Relaxed structures from a DFT study of these cases:
- the Σ51 (551)[1-10] symmetric tilt grain boundary in fcc Cu; pulled along its normal at 0 K with the lateral lattice held, 48-site bicrystal 2.5 Å across at its narrowest with boundaries 12 Å apart
- a perfect crystal of fcc Cu; pulled normal to (551) at 0 K with the lateral lattice held and no shear, in its smallest cell

They can include metastable forms, forms that only their symmetry keeps from distorting, and reference structures, such as a clean host or a free molecule. Many lattices were held, and may come from another functional. Learned potentials proposed many of the starting structures, and made any amorphous part.

A periodic cell (1 Cu atom), relaxed in RPBE with the lattice held, which leaves a tensile stress of 16.2 GPa along z:
1
Lattice="-2.6022 0 0 1.3011 2.0041 1.2161 0 -0.3644 -3.0403" pbc="T T T"
Cu 0 0 0

A periodic cell (1 Cu atom), relaxed in RPBE with the lattice held, which leaves a tensile stress of 16.8 GPa along z:
1
Lattice="-2.6022 0 0 1.3011 2.0041 1.2471 0 -0.3644 -3.1176" pbc="T T T"
Cu 0 0 0

A periodic cell (1 Cu atom), relaxed in RPBE with the lattice held, which leaves a tensile stress of 17.2 GPa along z:
1
Lattice="-2.6022 0 0 1.3011 2.0041 1.278 0 -0.3644 -3.1949" pbc="T T T"
Cu 0 0 0

A periodic cell (1 Cu atom), relaxed in RPBE with the lattice held, which leaves a tensile stress of 17.2 GPa along z:
1
Lattice="-2.6022 0 0 1.3011 2.0041 1.3089 0 -0.3644 -3.2722" pbc="T T T"
Cu 0 0 0

A periodic cell (1 Cu atom), relaxed in RPBE with the lattice held, which leaves a tensile stress of 17.2 GPa along z:
1
Lattice="-2.6022 0 0 1.3011 2.0041 1.3707 0 -0.3644 -3.4268" pbc="T T T"
Cu 0 0 0

A periodic cell (1 Cu atom), relaxed in RPBE with the lattice held, which leaves a tensile stress of 17.1 GPa along z:
1
Lattice="-2.6022 0 0 1.3011 2.0041 1.4016 0 -0.3644 -3.5041" pbc="T T T"
Cu 0 0 0

A periodic cell (1 Cu atom), relaxed in RPBE with the lattice held, which leaves a tensile stress of 16.9 GPa along z:
1
Lattice="-2.6022 0 0 1.3011 2.0041 1.4326 0 -0.3644 -3.5814" pbc="T T T"
Cu 0 0 0

A periodic cell (1 Cu atom), relaxed in RPBE with the lattice held, which leaves a tensile stress of 17.2 GPa along z:
1
Lattice="-2.6022 0 0 1.3011 2.0041 1.3475 0 -0.3644 -3.3689" pbc="T T T"
Cu 0 0 0
